{"formula": "Rh5Ge2Si", "sg": "Pbam", "case": "(100) surface, 10.7 Å film", "xc": "r²SCAN", "specific surface energy [J/m²]": 1.68}